First-principles data

When Cu2HgGeS2Te2 (C2) (under biaxial strain of -2% in the (010) plane) is calculated with r²SCAN, the a is 12.27 Å, the cell length b is 5.982 Å, the lattice parameter c is 5.729 Å, the D_calc is 6.328 g/cm^3, the mean nearest-neighbour distance is 2.395 Å and the shortest center-to-vertex distance in the Te coordination polyhedron is 2.585 Å.

When LiAg2NbSe4 (P-42m) is calculated with HSE06, the a is 6.189 Å, the lattice parameter c is 6.404 Å, the D_calc is 4.275 g/cm^3, the mean nearest-neighbour distance is 2.508 Å and the Se–neighbour distance averaged over the 4 closest atoms is 2.582 Å.

We ran r²SCAN on LaSc5O9 (Cm) ([010] axis strained uniaxially by -1.6%) and found that its a is 13.88 Å, its cell length b is 3.210 Å, its lattice parameter c is 8.194 Å, its D_calc is 4.710 g/cm^3, its mean nearest-neighbour distance is 2.095 Å and its shortest center-to-vertex distance in the La coordination polyhedron is 2.275 Å.

When ScBiS2 (P1) is calculated with GGA-PBEsol, the a is 3.855 Å, the cell length b is 6.310 Å, the lattice parameter c is 8.087 Å, the D_calc is 5.417 g/cm^3 and the mean nearest-neighbour distance is 2.572 Å.